Calculated properties

- Ca$_2$PdZn in P4/mmm: r2SCAN meta-GGA N(E$_F$) 0.63 per eV per atom
- Sc$_5$Si$_3$ in I4/mcm: r2SCAN meta-GGA G-modulus 51.6 GPa, elastic modulus (E) 130 GPa, Poisson's ratio σ 0.26, density 3.28 g/cm^3, bulk modulus of elasticity 87.8 GPa, universal elastic anisotropy index 0.68 [lab value: Sc5Si3 (Mn5Si3 type, P63/mcm): density 3.3 g/cm³]